Calculated properties

| Compound | Symmetry | System | Functional | Remark | Isotropic ⁷³Ge hyperfine constant [MHz] | Anisotropic ⁷³Ge hyperfine coupling constant b (A∥ = a + 2b) [MHz] |
|---|---|---|---|---|---|---|
| zinc-blende Si0.5Ge0.5 | - | vanadium dopant on a silicon site, an ordered alloy, charge -1, spin 1, about Td symmetry, nucleus: Ge with 3 Si at 2.38 to 2.39 Å and 1 V at 2.47 Å, 2.47 Å from the atom with the most spin, mean of 4 alike | DD-PBE0 on HSE06 geometries | the isotropic part lacks core polarization | 20.2 | 1.10 |
| tetragonal germanium(IV) oxide | - | palladium dopant on a germanium site (PdGe), charge -1, spin 1/2, about C2h symmetry, nucleus: Ge with 6 O at 1.86 to 1.92 Å, 3.43 Å from the atom with the most spin, mean of 2 alike | DD-PBE0 on HSE06 geometries | rough, as it's sensitive to the k-mesh; the isotropic part lacks core polarization | -2.21 | -0.12 |
| germanium | - | nitrogen–oxygen defect pair (N_{Ge}–O_{i}), at the measured lattice, charge 0, spin 1/2, about C1 symmetry, nucleus: Ge with 3 Ge at 2.45 Å, with the most spin | HSE | the isotropic part lacks core polarization | -189 | -22.4 |
| cubic yttrium sesquioxide | Ia-3 | germanium–silicon defect pair (GeY–SiY), charge +1, spin 1/2, on the Y site with 6 O at a mean 2.28 Å and the Y site with 6 O at a mean 2.28 Å, about C1 symmetry, nucleus: Ge with 3 O at 1.82 to 1.89 Å, part of the defect and with the most spin | PBEsol on HSE06 geometries | this charge is never the stable one; the isotropic part lacks core polarization | -713 | -13.7 |